Relaxed structures from a DFT study of the reaction RuCl2(CO)3* → RuCl(CO)3* + Cl* on Al-terminated RuAl(100) precovered with 1.9 CH3CH(CH2)CH3 per nm²

They can include metastable forms and reference structures, such as a clean host or a free molecule. Learned potentials proposed many of the starting structures, and made any amorphous part.

A slab (Al48C8H18Ru36), relaxed in rev-vdW-DF2 with the first 48 atoms held:
110
Lattice="10.7907 0 0 -4.1503 9.9606 0 0 0 27.5" pbc="T T F"
Al 0 0 6
Al 4.15 0.83 6
Al 8.3 1.66 6
Al 1.66 2.49 6
Al 5.81 3.32 6
Al -0.83 4.15 6
Al 3.32 4.98 6
Al 7.471 5.81 6
Al 0.83 6.64 6
Al 4.98 7.471 6
Al -1.66 8.3 6
Al 2.49 9.131 6
Ru 2.075 0.415 7.496
Ru 6.225 1.245 7.496
Ru -0.415 2.075 7.496
Ru 3.735 2.905 7.496
Ru 7.886 3.735 7.496
Ru 1.245 4.565 7.496
Ru 5.395 5.395 7.496
Ru -1.245 6.225 7.496
Ru 2.905 7.056 7.496
Ru 7.055 7.886 7.496
Ru 0.415 8.716 7.496
Ru 4.565 9.546 7.496
Al 0 0 8.993
Al 4.15 0.83 8.993
Al 8.3 1.66 8.993
Al 1.66 2.49 8.993
Al 5.81 3.32 8.993
Al -0.83 4.15 8.993
Al 3.32 4.98 8.993
Al 7.471 5.81 8.993
Al 0.83 6.64 8.993
Al 4.98 7.471 8.993
Al -1.66 8.3 8.993
Al 2.49 9.131 8.993
Ru 2.075 0.415 10.489
Ru 6.225 1.245 10.489
Ru -0.415 2.075 10.489
Ru 3.735 2.905 10.489
Ru 7.886 3.735 10.489
Ru 1.245 4.565 10.489
Ru 5.395 5.395 10.489
Ru -1.245 6.225 10.489
Ru 2.905 7.056 10.489
Ru 7.055 7.886 10.489
Ru 0.415 8.716 10.489
Ru 4.565 9.546 10.489
Al 10.78 0.005 11.976
Al 4.15 0.832 11.971
Al 8.3 1.66 11.977
Al 1.662 2.491 11.971
Al 5.819 3.312 11.976
Al -0.83 4.151 11.988
Al 3.309 4.985 11.976
Al 7.47 5.812 11.971
Al 0.829 6.64 11.977
Al 4.982 7.471 11.971
Al -1.651 8.293 11.976
Al 2.49 9.131 11.988
Ru 2.07 0.407 13.522
Ru 6.231 1.22 13.534
Ru -0.419 2.099 13.525
Ru 3.74 2.913 13.528
Ru 7.909 3.741 13.527
Ru 1.219 4.561 13.534
Ru 5.39 5.387 13.522
Ru -1.24 6.2 13.533
Ru 2.902 7.079 13.525
Ru 7.06 7.894 13.528
Ru 0.438 8.722 13.527
Ru 4.539 9.541 13.534
Al 10.76 0.023 14.785
Al 4.152 0.827 14.784
Al 8.301 1.66 14.8
Al 1.656 2.489 14.784
Al 5.841 3.3 14.781
Al 3.29 5.003 14.784
Al 7.472 5.808 14.784
Al 0.83 6.64 14.799
Al 4.976 7.469 14.784
Al -1.629 8.281 14.782
Al -0.837 4.144 15.08
Al 2.482 9.123 15.079
H 8.675 2.198 16.831
H 1.195 7.178 16.81
C -0.864 3.973 17.109
C 2.436 8.96 17.109
H 0.183 3.796 17.417
H 3.484 8.827 17.437
H -1.141 4.952 17.544
H 2.111 9.931 17.527
H 7.209 4.088 17.562
H -0.271 9.011 17.65
C 9.019 2.877 17.679
C 1.561 7.832 17.669
H 3.202 6.45 18.049
H -0.171 1.482 18.166
C 7.731 3.434 18.282
C 0.286 8.347 18.333
C 9.734 1.932 18.645
H 7.039 2.631 18.581
C 2.324 6.862 18.572
H -0.382 7.521 18.629
H 1.688 6.02 18.893
H 9.072 1.117 18.98
H 7.962 4.041 19.174
H 0.535 8.931 19.234
H -0.711 2.486 19.532
H 2.686 7.386 19.472
